crystal & symmetry & experimental value & functional & remark & heat of formation [eV atom⁻¹] \\
\hline
GeSi5 & P2/c & - & TPSS & doubtful: it includes the strain energy of another functional's geometry & 0.01 \\
PbMoO$_{4}$ & I4$_{1}$/amd & PbMoO4 (tetragonal, I41/a): formation enthalpy -1053.1 kJ/mol (298 K) & PBEsol & - & -1.85 \\
Ba$_{2}$Pt$_{2}$Au$_{2}$BiAsSb$_{2}$ & Pm & - & PBEsol & - & -0.71 \\
In$_{3}$GaAs$_{3}$Sb & Amm2 & - & r²SCAN+SOC & - & -0.35 \\
SrPdAl2 & P21/m & - & OFR2 & doubtful: it includes the strain energy of another functional's geometry & -0.64 \\
Y$_{5}$Si$_{2}$O$_{12}$ & C2/m & - & PBEsol & - & -3.35 \\
Co$_{3}$Ga & Fm$\bar{3}$m & - & LDA & doubtful: it includes the strain energy of another functional's geometry & -0.08 \\
Ti2InGe & P4/mmm & - & HSE06 & doubtful: it includes the strain energy of another functional's geometry & -0.36 \\
CoNiCu3 & Imm2 & - & HSE06 & doubtful: it includes the strain energy of another functional's geometry & 0.01 \\
SrPdAl & P$\bar{6}$2m & - & AM05 & - & -0.51 \\
Cd$_{2}$BiCl & R3m & - & r2SCAN & - & -0.33 \\
KIrTe2 & P-3m1 & - & SevenNet-0 (machine-learned potential) & - & -0.55 \\
CuCd$_{2}$InS$_{4}$ & Cm & - & SCAN & - & -0.69 \\
Nb$_{3}$Co$_{2}$PtSi$_{3}$ & P3m1 & - & MS1 & doubtful: it includes the strain energy of another functional's geometry & -0.34 \\
tetragonal CaWO$_{4}$ & - & formation enthalpy -1645.2 kJ/mol (single crystal, 298 K) & HSE06 & - & -2.67 \\
IrCoSi & P4/nmm & - & vdW-DF-C09 & doubtful: it includes the strain energy of another functional's geometry & -0.41 \\
Bi$_{2}$TeO$_{6}$ & Cmce & - & PBEsol & - & -1.27 \\
MgHfNbAg & P4mm & - & r2SCAN & - & 0.03 \\
ZnGeSe & P3m1 & - & r2SCAN & - & -0.01 \\
TaMo2 & P63/mmc & - & PBEsol & - & 0.08 \\
YbRuSe$_{3}$ & Pnma & - & r2SCAN & doubtful & -0.99 \\
CdMnSi & P4/nmm & - & MACE-MPA-0 (machine-learned potential) & - & -0.01 \\
Au$_{12}$InSn$_{2}$ & I4/m & - & PET-OMAD-S (machine-learned potential) & - & -0.07 \\
LaFe$_{2}$BiO$_{6}$ & R$\bar{3}$ & - & r2SCAN & not the ground state & -1.95 \\